amorphous In-Ga-O with In:Ga = 1:1, In atom (neighbours O at 2.07, 2.08, 2.08, 2.17 and 2.17 Å; nearest metal Ga at 3.08 Å), pristine, quenched model 6 / LAK ΔSCF on r2SCAN geometries (remark: not checked against measurements; a learned potential made the glass) / core-level In 3d binding-energy shift (relative to its element's mean in the defect-free film): 0.08 eV
amorphous In-Zn-O with In:Zn = 5:1, In atom (neighbours O at 2.03, 2.06, 2.12, 2.23 and 2.40 Å; nearest metal In at 3.27 Å; 2.74 Å from the defect) at interstitial H (charge +1; as a hydroxyl; nearest metals In at 2.5 Å, In at 2.6 Å, In at 2.7 Å, In at 2.8 Å and In at 3.2 Å) / r2SCAN ΔSCF (remark: not checked against measurements; a learned potential made the glass; without the cell's charged background, about 0.2 eV higher per unit of positive charge) / core-level In 3d binding-energy shift (relative to its element's mean in the defect-free film): 0.40 eV